Compound  Space group  Case  Functional  Result
NbScN2 (10-10)  P6_3/mmc  -  r²SCAN  E_surf 2.41 J m⁻²
Sn5Ni4CoZr3Sc2 (20-1)  C2  -  r²SCAN  E_surf 1.70 J m⁻²
Nb6Ta6Cu13O36  C2/m  compare: mixture  LDA  LDA equilibrium volume 13.21 A^3/atom; E_form calculated within the LDA -2.198 eV/atom; LDA max. site moment 0.03 μB
SnTi2O6  P-31m  -  a learned potential, on slabs that it relaxed and DFT didn't  Wulff-averaged surface energy from slabs optimized by a machine learning interatomic potential without DFT relaxation 1.16 J m⁻²; area fraction of the dominant facet family in the Wulff shape (MLIP-relaxed slabs, no DFT relaxation) 71 %; Wulff shape flatness (MLIP-relaxed slabs, no DFT relaxation) 1.24; elongation of the Wulff polyhedron based on surface slabs relaxed by a machine-learned force field instead of DFT 1; Wulff shape sphericity (MLIP-relaxed slabs, no DFT relaxation) 0.93
SnGa14MnAs16  I-42m  -  r²SCAN  crystallographic density D_x 5.25 g/cm^3; decomposition energy (negative if stable) 16 meV per atom; cohesive energy E_c 3.29 eV/atom
TaWC  P4/nmm  -  r²SCAN  B_0 308 GPa
ZnCu2S3  P6_3/mmc  -  HSE06  theoretical band-gap energy 0.00 eV
Ag8As (110)  I4/mmm  slab: large  the study of adsorption in BEEF-vdW (on RPBE's structures)  BEEF-vdW ensemble spread in ΔE_ads(COOH) 0.25 eV; BEEF-vdW ensemble spread in ΔE_ads(HCOO) 0.24 eV; spread of the binding energy difference between adsorbed COOH and HCOO across the BEEF-vdW ensemble 0.12 eV
Al2SrTe4  I422  -  r²SCAN+rVV10  net spin moment 0.00 μ_B/atom
MgCs2Cl4  Pnma  -  HSE06  theoretical band-gap energy 6.51 eV
Al7Co8Y9  Pm  -  r²SCAN  B_0 74 GPa
Ir4K3P4  I4/mmm  -  r²SCAN+rVV10  enthalpy of formation -0.65 eV/atom